Computed values

Q: What does r²SCAN molecular dynamics give for one impact of a neutral 50 eV Ar atom on Si(100)-(2×1) surface with all dimers doubly occupied by F (one per dimer atom) (incident at 55° from the normal, on a line that passes 1.84 Å from F 1.5 Å above the top and 1.23 Å from F 1.5 Å above the top, slab at 0 K) (remark: not checked against measurements; one trajectory, not a mean)?
A: The number of the slab's bonds left broken (between the atoms that remain, after relaxing) is 5 and the number of new bonds in the slab (between the atoms that remain, after relaxing) is 5.

Task: estimate the r²SCAN molecular dynamics result for one impact of a neutral 8 eV He atom on pristine tungsten (100) surface (incident along the normal, on a line that passes 1.87 Å from W at the top and 0.60 Å from W 1.5 Å below the top, slab at 0 K) (remark: not checked against measurements; one trajectory, not a mean).
Answer: number of the slab's bonds left broken 0.00

Task: estimate the r²SCAN molecular dynamics result for one impact of a neutral 5 eV Cl atom on amorphous SiO2 with 1.4 free OH per nm² (incident along the normal, aimed at a point 0.1 Å from the highest Si atom, on a line that passes 1.28 Å from O at the top and 1.96 Å from H 0.1 Å above the top, slab at 0 K) (remark: not checked against measurements; one trajectory, not a mean; a learned potential made the glass).
Answer: number of the slab's bonds left broken 0.00